Calculated properties

We ran DFT-HSE06 on Ta5Cr4Mo (P4/mmm) and found that its E_f is 0.33 eV per atom.